HSE06 run on Ca3YAu4 (#229), Na-for-Ca substitution, substituted fraction x = 1/12 finished: density of states within about 0.4 eV of the Fermi level = 0.561 states/eV per atom
optB88-vdW run on ordered Sn0.2Ge0.8 (#12), neutral Ge vacancy (site 3 of 4), periodic cell with 30 atoms finished: density of states within about 0.4 eV of the Fermi level = 0.244 states/eV per atom
MS-PBEl run on CaIrGaSn (#36) finished: density of states within about 0.4 eV of the Fermi level = 0.433 states/eV per atom
rev-vdW-DF2 run on In3Se4 (#12) finished: density of states within about 0.4 eV of the Fermi level = 0.188 states/eV per atom
HSE06 run on Y2Rh3Cu (#166) finished: density of states within about 0.4 eV of the Fermi level = 0.558 states/eV per atom
rev-vdW-DF2 run on TaPd (#129) finished: density of states within about 0.4 eV of the Fermi level = 0.630 states/eV per atom
HSE06 run on HfGaS (#129), neutral S vacancy, periodic cell with 48 atoms finished: density of states within about 0.4 eV of the Fermi level = 0.268 states/eV per atom
PBEsol run on Au2Cu2Sn (I4mm), Pd substituting for Au (10-fold site), 1 in 10 finished: density of states within about 0.4 eV of the Fermi level = 0.321 states/eV per atom
HSE12s run on Ru2NiCuAl4 (#8), Pt-for-Ni substitution, substituted fraction x = 1/4 finished: density of states within about 0.4 eV of the Fermi level = 0.222 states/eV per atom
HSE06 run on TiNiGe (P4/nmm), Ta substituting for Ti, 1 in 8 finished: density of states within about 0.4 eV of the Fermi level = 0.353 states/eV per atom
r²SCAN+rVV10 run on La2IrPd (#225), Fe-for-Ir substitution, substituted fraction x = 1/8 (remark: doubtful: the run may have ended in a false, metastable or unconverged electronic or spin state) finished: density of states within about 0.4 eV of the Fermi level = 0.636 states/eV per atom, spin polarisation near the Fermi level = -15.44 %, net spin moment of the cell = 1.174 μB, largest spin moment on one atom = 2.488 μB
PBEsol run on Ca3PdAg2 (#123), Pt-for-Pd substitution, substituted fraction x = 1/4 finished: density of states within about 0.4 eV of the Fermi level = 0.551 states/eV per atom